1. K$_{2}$TaNbO$_{6}$ (P4/mmm), [001]–[100] shear strain: +1.8%: PBEsol average nearest-neighbor distance 2.152 Å, min. O–1NN distance 1.992 Å, longest O bond length in the first coordination shell 1.996 Å
2. HfTiSi2O8 (I-4m2): PBE C$_{33}$ 434.1 GPa, C$_{44}$ 103.3 GPa
3. MgZnO$_{2}$ (P4/mmm), under biaxial strain of +1.5% in the (001) plane: PBEsol ε$_{⊥}$ (normal to the (001) plane) -1.239 %
4. Cs$_{2}$Sn$_{2}$Cl$_{3}$Br$_{3}$ (Pmm2), under biaxial strain of -2.4% in the (001) plane: MS2 effective mass of electrons 0.19 m₀
5. W2SSe2Te (Cm): r²SCAN+D3(BJ) volume per atom 21.2 Å³ per atom
6. Li$_{2}$FeTe$_{2}$ (P$\bar{4}$m2), under biaxial strain of -1% in the (001) plane: PBE (remark: not the ground state) ε$_{⊥}$ (normal to the (001) plane) 1.001 %
7. BiSb$_{3}$Se$_{2}$Te$_{4}$ (Cm), +0.75% strain applied along the [010] axis: PET-MAD-S 1.6+D3(BJ) (machine-learned potential) volume per atom 31.5 Å³ per atom
8. ZrTi$_{3}$O$_{8}$ (C2/m), at p = 6 GPa: LDA lattice parameter a 9.075 Å, lattice constant b 5.990 Å, unit-cell edge length c 4.600 Å, ρ 4.819 g/cc, average nearest-neighbor distance 1.935 Å, min. O–1NN distance 1.911 Å
9. BiSbSTe$_{2}$, 2D slab: PBEsol (remark: without LO-TO splitting) highest phonon wavenumber at q = 0 (without LO–TO splitting) 231 1/cm
10. HfSnO$_{4}$ (P$\bar{3}$m1), under biaxial strain of +1% in the (0001) plane: GW (G0W0@PBE) theoretical energy band gap 3.51 eV
11. Zr5SiN8 (I-4): PBE0@PBE theoretical energy band gap 3.16 eV
12. ThTi$_{2}$O$_{6}$ (C2/c), -0.5% strain applied along the [010] axis: r2SCAN total (electronic + ionic) dielectric constant 33.7
13. MoReS$_{4}$, 2D slab, in-plane ε$_{xx}$ = ε$_{yy}$ = -1.6%: PBE lowest ω$_{opt}$(Γ) (< 0 if imaginary) 115.4 1/cm
14. In4Ga2PAs5 (P3m1): PBEsol volume per atom 25.9 Å³ per atom
15. CrB-type CuZr: PET-MAD-S 1.6 (machine-learned potential) E$_{f}$ -0.14 eV per atom
16. CuIn$_{2}$GeO$_{6}$ (P$\bar{6}$m2): MACE-MPA-0 (machine-learned potential) volume per atom 12.1 Å³ per atom
17. LuYOsCu (F$\bar{4}$3m): PBEsol theoretical energy band gap 0.00 eV
18. WRuSi$_{4}$ (C2/m): PET-MAD-S 1.6 (machine-learned potential) volume per atom 13.2 Å³ per atom
19. Li$_{2}$TaNbO$_{6}$ (R3), under biaxial strain of +1% in the (0001) plane: PBEsol lattice parameter a 5.189 Å, unit-cell edge length c 13.71 Å, ρ 5.978 g/cc, average nearest-neighbor distance 1.940 Å, min. Ta–1NN distance 1.911 Å, longest Ta bond length in the first coordination shell 2.082 Å
20. GdFe2BC (Cmcm): PBE+U E$_{f}$ -0.23 eV per atom
21. Li$_{2}$NaAs (Fm$\bar{3}$m): SCAN effective mass of electrons 0.30 m₀
22. InSbSTe$_{2}$, 2D slab, in the BiSbSTe$_{2}$ lattice: LAK (remark: doubtful) E$_{vac}$ − E$_{CBM}$ 5.44 eV
23. Ru$_{2}$CuNi (Pmmm), under biaxial strain of +1.5% in the (001) plane: PBEsol electronic DOS in a window of about ±0.2 eV centered on the Fermi energy 1.142 states/eV per atom, mean magnitude of the group velocity on the Fermi surface 3.380 10⁵ m/s, strain-induced change in total energy 3.589 meV atom⁻¹, ⟨σ$_{∥}$⟩ (tension positive) 3.415 GPa
24. WTi$_{3}$O$_{8}$ (Cm), under biaxial strain of -0.8% in the (001) plane: LDA lattice parameter a 9.697 Å, lattice constant b 3.870 Å, unit-cell edge length c 7.520 Å, ρ 5.793 g/cc, average nearest-neighbor distance 1.909 Å, min. O–1NN distance 1.878 Å